Calculated properties

At the LDA level, Se-site As (As(Se)) (next to 1 Mo and 2 Ti) in a sheet of MoTiSe4 (6.25% As) shows a work function of 5.72 eV.
According to HSE06, a (110) slab of Al5Cu4Rh (about 9 Å thick ({310} on the underlying cubic axes), with Ni for the outermost Cu) has a work function of 4.30 eV.